{"formula": "inverse perovskite Ca3TlN", "case": "DFT-r2SCAN optimised crystal structure", "xc": "r²SCAN + Boltzmann transport with a constant mean free path", "remark": "this method missed its lab check; the mean Hall coefficient's sign depends on the scattering that is assumed; the bands' parts of the mean Hall coefficient nearly cancel, so unequal scattering could change even its sign", "normal Hall coefficient at 295 K (low field, negative for n-type conduction) [×10⁻¹⁰ m³/C]": -0.337}
{"formula": "rock-salt SnAs", "case": "DFT-r2SCAN optimised crystal structure", "xc": "PBEsol + Boltzmann transport with a constant mean free path", "remark": "the same calculation in r2SCAN missed its lab check", "normal Hall coefficient at 295 K (low field, negative for n-type conduction) [×10⁻¹⁰ m³/C]": -2.53}